- triclinic Zn<sub>4</sub>Al<sub>3</sub>GaAs<sub>4</sub>O<sub>4</sub> (space group P1): DFT (PBEsol) (remark: without LO-TO splitting) highest phonon wavenumber at q = 0 (without LO–TO splitting) 620 cm-1
- cubic Ba<sub>2</sub>TiTaO<sub>6</sub> (space group Fm-3m): MACE-MPA-0 (machine-learned potential) longitudinal acoustic velocity (polycrystalline average) 6.101 km s⁻¹, polycrystalline transverse sound velocity 3.465 km s⁻¹, θ<sub>D</sub> from the mean sound velocity 478.6 K
- tetragonal yttrium oxyfluoride, shear strain of +1.5% between the [110] and [001] directions: PET-OMat-S (machine-learned potential) energy relative to the unstrained structure 0.268 meV per atom, shear stress τ 0.426 GPa
- chalcopyrite magnesium germanium arsenide: DFT-LDA mean atomic volume 24.2 Å3/atom
- rhombohedral La<sub>2</sub>PbSnO<sub>6</sub> (space group R-3): r2SCAN meta-GGA mean atomic volume 16.0 Å3/atom
- trigonal Cs<sub>2</sub>Y<sub>2</sub>S<sub>3</sub>Te (space group P3m1), -4.5% (0001) biaxial strain, out-of-plane dimension fixed: SCAN energy relative to the unstrained structure 44.49 meV per atom, mean in-plane stress (negative in compression) -5.329 GPa
- rhombohedral Y<sub>2</sub>NS (space group R3m): r²SCAN+SOC ΔE<sub>f</sub> -2.07 eV per atom
- orthorhombic NbV<sub>3</sub>C<sub>4</sub> (space group Pmm2): DFT (PBEsol) mean density of states in a window of roughly ±0.2 eV centred on E<sub>F</sub> 0.690 states/eV per atom, G<sub>VRH</sub> 62.71 GPa, E<sub>Hill</sub> 171.7 GPa, Poisson's ratio (Voigt–Reuss–Hill average) 0.369, longitudinal acoustic velocity (polycrystalline average) 7.631 km s⁻¹, polycrystalline transverse sound velocity 3.479 km s⁻¹